Computed values

We ran DFT-LDA on the (110) facet of AlInSc3N5 (space group No. 107) (film thickness 6.6 Å) and found that its calculated electronic band gap is 1.08 eV. When the (11-20) facet of Al2AsP (space group No. 156) (film thickness 9.9 Å) is calculated with GGA-PBE, the average nearest-neighbor distance ⟨dNN⟩ is 2.383 Å, the separation of the film's two opposite outermost atomic planes is 8.515 Å and the min. internuclear distance is 2.317 Å. When a N_{C} center in Si2CO6 (space group No. 5) (1/6 substitution) is calculated with r2SCAN+D4, the M_tot per cell is 1 μ_B and the largest single-site spin moment (m_max) is 0.257 μ_B. We ran GGA-PBE on the (11-20) facet of In5P4As (space group No. 160) (film thickness 4.2 Å) and found that its EA is 3.58 eV. We ran r²SCAN on MgAgAs-type PbAuY and found that its mean density of states in a window of roughly ±0.4 eV centred on EF is 0.098 states/eV per atom. When a sheet of SiSSe (space group P3m1) (3 layers) is calculated with r2SCAN+D3(BJ), the average nearest-neighbor distance ⟨dNN⟩ is 2.368 Å, the out-of-plane distance between the outermost atoms is 14.76 Å and the avg. interlayer spacing is 6.013 Å. When the (10-10) surface of FePd (space group R-3m) (4.7 Å film) is calculated with GGA-PBE, the specific surface energy is 1.56 J/m2. We ran GGA-PBEsol on CdMgNa4Cl8 (space group No. 10) and found that its average ε∞ is 2.879 and its n_avg (long-wavelength limit, mean over directions) is 1.697. When a neutral Ti vacancy in Ti4Co7Ge6 (space group Im-3m) (34-atom cell, from the pure elements) is calculated with DFT-LDA (remark: doubtful: it includes the strain energy of another functional's geometry), the E_f is 3.22 eV. We ran GGA-PBEsol on a (110)-cut slab of Nb3Ta (≈12 Å thick, Nb → Ag substitution at the outermost Nb sites) and found that its workfunction is 4.37 eV. When Zn3MgO4 (space group No. 8) is calculated with SevenNet-0 (machine-learned potential), the ΔEf is -1.77 eV atom⁻¹. When a neutral Si vacancy in willemite-II Si3N4 (space group I-43d) (28-atom cell, N-rich) is calculated with r²SCAN, the E_f is 7.68 eV.